DFT results

- adlayer of cod molecules on the (100) surface of rhodium, 1.82 nm² cell, cod: 1,5-cyclooctadiene: RPBE//rev-vdW-DF2 (remark: not checked against measurements; a forced packing, past saturation) average adsorption energy per adsorbate at a coverage of 4.4 nm⁻² (negative if bound) 2.18 eV, average adsorption energy per adsorbate at a coverage of 5.0 nm⁻² (negative if bound) 3.51 eV
- adlayer of cod on Al/Cu-terminated θ-CuAl2(101), 1.88 nm² cell, cod: 1,5-cyclooctadiene: rev-vdW-DF2 (remark: not checked against measurements; the surface itself rearranges; a forced packing, past saturation) average adsorption energy per adsorbate at a coverage of 3.7 nm⁻² (negative if bound) -0.33 eV
- an adlayer of NO on Al-terminated D023-ZrAl3(110), 1.47 nm² cell: RPBE//rev-vdW-DF2 (remark: not checked against measurements; the surface itself rearranges) average adsorption energy per adsorbate at a coverage of 8.2 nm⁻² (negative if bound) -1.69 eV
- adlayer of iPr-dad on Al-terminated NiAl(100), 1.49 nm² cell, iPr-dad: 1,4-diisopropyl-1,4-diazabutadiene: RPBE//rev-vdW-DF2 (remark: not checked against measurements; a forced packing, past saturation) average adsorption energy per adsorbate at a coverage of 2.7 nm⁻² (negative if bound) 0.15 eV